First-principles data

| formula | case | functional | remark | result |
|---|---|---|---|---|
| methylated a-SiO2 representing SiOCH, with surface densities of 2.8 nm⁻² for Si-CH3 and 1.4 nm⁻² for OH | reaction C4H11O3Si* + H* → C4H10 + H2O3Si* at a full inhibitor layer of butyltrihydroxysilane (bound by Si(nBu)(OH)3 → SiC4H11O3* + H*; 2.8 per nm²), 1.45 nm² cell | rev-vdW-DF2//r2SCAN+rVV10 | r2SCAN+rVV10 missed its lab check on layers' densities and losses; one patch of a glass that a learned potential made; the slab may have a lower form | activation energy 2.54 eV; E_rxn, adsorbed final state -0.76 eV; reaction energy to the separated products -0.41 eV; energy of desorption of the volatile product 0.36 eV |
| bare TiN(100) | reaction hexyne → C6H9* + H* (by C-H scission, with the H going to the surface's N; hexyne = 3-hexyne), 1.16 nm² cell | r2SCAN+rVV10 | this method missed its lab check on barriers | activation energy from the adsorbed state 1.26 eV; E_TS relative to the separated reactants 0.12 eV |
| Si(111) with every top Si atom bearing a single H | etch step (*Si)2SiCl2 → the surface without it + SiCl2(g) (SiCl2 leaving; once the site has reacted with 1 HCl), 1.15 nm² cell | r2SCAN+rVV10 | this method missed its lab check on barriers; the saddle may be that of another motion | activation barrier 2.84 eV; reverse reaction barrier with the products still adsorbed 0.16 eV; max_(i<j) (E_j − E_i) along the reaction path, including desorption 3.17 eV |
| β-Si3N4 (0001) surface with NH2 and NH densities of 6.0 and 6.0 nm⁻², respectively | reaction N-H* + SiMe3(NEt2) → N-SiMe3* + HNEt2 (first ligand exchange), 1.50 nm² cell | ωB97M-V//r2SCAN+rVV10 | r2SCAN+rVV10 missed its lab check on barriers; a higher saddle may lie on the way | activation barrier relative to the adsorbed state 1.85 eV; E_TS relative to separated reactants 1.17 eV |
| Si0.5Ge0.5(100) 2×1 with a single Cl bonded to each dimer atom | etch step Cl2(g) → Cl (near the surface, with no covalent bond to it) + Cl (on a further Si), with none of the surface's bonds parted (the first reaction of Cl2 near the Si-Si back bond of (*Si)SiCl3; once the site has reacted with 2 Cl2), 1.22 nm² cell | r2SCAN+rVV10 | this method missed its lab check on barriers; a higher saddle may lie on the way; a lower path may exist; another bond may react more easily; includes the strain of a crowded layer; one random arrangement of the alloy | activation barrier relative to the adsorbed state 1.04 eV; transition state energy with respect to the separated reactants 0.84 eV; reverse activation barrier, E_a,rev 0.08 eV; overall energy barrier (largest energy rise from any state to any later state) 1.04 eV |
| (0001) face of 4H-SiC with one hydrogen atom bonded to every surface silicon atom | etch step (*C)3SiH + H(g) → (*C)2SiH2 + *C• (H• breaking the Si-C back bond, from the Si side), 0.98 nm² cell | HSE06-D3(BJ)//r2SCAN+rVV10 | this method missed its lab check on barriers; a lower path may exist; on the hexagonally stacked one of this polytype's two terraces; semilocal DFT tends to lower or remove radicals' barriers | activation barrier relative to the adsorbed reactants 0.64 eV; TS energy relative to isolated reactants 0.63 eV; reverse activation barrier 0.10 eV; overall activation energy (maximum energy increase from any state to any subsequent state) 0.64 eV |
| Ge(111), with one Cl on each top Ge atom | etch step (*Ge)3GeCl + HF(g) → (*Ge)3GeF + HCl(g) (HF replacing Cl), 1.25 nm² cell | HSE06-D3(BJ)//r2SCAN+rVV10 with a ωB97M-V cluster correction | r2SCAN+rVV10 missed its lab check on barriers | activation barrier relative to the adsorbed reactants 1.34 eV; TS energy relative to isolated reactants 1.22 eV; E(TS) − E(adsorbed products) 1.04 eV |
| OH-terminated amorphous Al2O3 (7.2 OH nm⁻²) | reaction FC6H4NH2 → C6H5FN* + H* (by N-H scission), 1.11 nm² cell | HSE06-D3(BJ)//r2SCAN+rVV10 | r2SCAN+rVV10 missed its lab check on barriers; one patch of a glass that a learned potential made; the slab has a lower form | activation energy from the adsorbed state 1.28 eV; E_TS relative to the separated reactants -0.21 eV |